DFT results

Calculations on InP2O4Br (P4/mmm) with MACE-MPA-0 (machine-learned potential) (remark: without LO-TO splitting) yield a highest optical phonon frequency at Γ of 484 cm^-1. Calculations on WVSr2O6 (Fm-3m) with r2SCAN meta-GGA (remark: not the ground state) yield a magnetization M of 0.3 μB/atom. Calculations on LaSeO3H (P2_1/m) with r²SCAN+D4 yield a static dielectric constant of 10. Calculations on InCu5F8 (I-4) with DFT (PBEsol) yield a min. optical phonon freq. at Γ (imag. as negative) of -83.44 cm^-1. Calculations on Zn2MgTe3 (P3m1) with DFT (PBEsol) yield a heat of formation of -0.5 eV per atom. Calculations on PtCs2I2Br2 (Pmm2) with DFT (PBEsol) yield a min. optical phonon freq. at Γ (imag. as negative) of 44.98 cm^-1, a direction-averaged optical dielectric constant of 3.232 and a zero-frequency electronic refractive index (directional average) of 1.798. Calculations on Hf3S4Se2 (P3m1) with r²SCAN+D3(BJ) yield a cell parameter a of 3.669 Å, a cell length c of 17.98 Å, a crystallographic density Dx of 6.509 g/cm^3 and an avg. NN distance rNN of 2.569 Å. Calculations on Al3Rh2Nb (P4/mmm) ((001) biaxial strain, ε = -1%) with DFT (PBEsol) yield a V/N of 14 Å³ per atom. Calculations on GaIn2Sb3 (I-4m2) with DFT (PBEsol) yield a heat of formation of -0.1 eV per atom. Calculations on GaAgSc2 (Fm-3m) with r2SCAN meta-GGA yield a V/N of 19 Å³ per atom. Calculations on Bi2O2Te (I4/mmm) with r2SCAN meta-GGA yield a Voigt–Reuss–Hill shear modulus of 35.42 GPa, a Young's modulus E in the Hill approximation of 92.58 GPa, a c11 of 152.5 GPa, a c12 of 68.27 GPa, a c13 of 46.69 GPa and a c33 of 108.5 GPa. With r2SCAN meta-GGA, we obtain for MgKRbH4 (I4mm) (at 15 GPa) a volume change of -28.42 %.